Cs2FeF7 (No. 225) by PBE+U => formation energy from the elements -2.45 eV per atom
KCoCl3 (No. 123) by HSE06 hybrid DFT => calculated smallest direct gap 4.00 eV
KGeBr3 (P213) by r2SCAN+rVV10 => calculated Eg 3.40 eV
MgBeSiC2 (No. 156) by HSE06 hybrid DFT => calculated smallest direct gap 4.04 eV
Y2BiO2 (No. 139) by r2SCAN meta-GGA => magnetization M 0.00 μ_B/atom
SrMnHf2O6 (No. 31) by r2SCAN+U => density 7.77 g/cm³, E_compound − E_competing phases 60 meV atom⁻¹
KLaSiS4 (No. 11) by r2SCAN meta-GGA => magnetization M 0.00 μ_B/atom
Np2Rh10As7 (No. 139) by DFT (PBE) => calculated Eg 0.00 eV